* bare Mo(110), MoO2Cl2 adsorbed on a full inhibitor layer of methoxytrimethylsilane (bound by SiMe3(OMe) → SiC4H11O* + ½ H2; 2.6 per nm²), less one molecule per cell,, 1.54 nm² cell: r2SCAN+rVV10 shortest distance from the molecule's Mo to the surface's Mo 2.41 Å, height of the precursor's Mo above the undisturbed layer's top heavy atom -3.0 Å, net Bader charge of the adsorbed molecule -2.36 e